Simulation summary

[transition-state theory on r²SCAN+rVV10 (no better than guessing on published processes)] uncovered W(110) vs. NH₂/NH-terminated amorphous Si₃N₄ (4.3 and 4.3 per nm² respectively), initial uptake of Mo(CO)6 after the inhibitor iodoethane (100 Pa; a full layer wherever it stays), P_prec = 10 Pa (remark: this method missed its lab check on sticking probabilities; first steps on ideal surfaces, not a film's selectivity; one patch of a glass that a learned potential made; the limits are for a further step that takes 1 s or no time; the slab has a lower form; this approach missed its lab check on selectivity; uptake on W(110) is rough): lower limit of log_10[R_uptake(W(110))/R_uptake(Si₃N₄)] at 350 °C = -0.2, upper limit of log10 of the uptake rate on W(110) over that on Si₃N₄ at 350 °C = 2.4